DFT results

crystal & symmetry & case & observed & theory & result \\
\hline
orthorhombic arsenic monoselenide & No. 36 & pressurized to 4.5 GPa & AsSe (monoclinic, P21/c) at ambient pressure: density 4.811 g/cm³ & r2SCAN+D3(BJ) & lattice constant a 10.96 Å; lattice constant b 4.860 Å; lattice constant c 9.379 Å; density 6.140 g/cm³; mean distance to the nearest neighbour 2.472 Å; mean distance from the Se site to its 4 nearest neighbours 2.694 Å \\
orthorhombic Ru4OsCrV6 & No. 71 & - & - & DFT-PBEsol & lattice constant a 4.170 Å; lattice constant b 5.925 Å; lattice constant c 12.57 Å; density 10.18 g/cm³; mean distance to the nearest neighbour 2.515 Å \\